First-principles data

According to DFT-r2SCAN, La3O4I [P4/mmm, #123] (in the unit cell of La3O4At) (remark: without LO-TO splitting) has a highest optical phonon frequency at Γ of 508 cm^-1.